DFT results

Calculations on initially bare InP(110), after adsorbing 20.4 F per nm² (1.47 nm² cell) with r²SCAN+rVV10 (remark: a rebuilt layer, which a real surface needn't reach; this method missed its lab check on level shifts) yield a modification-induced vacuum level shift, measured against the potential deep inside the slab of 1.01 eV.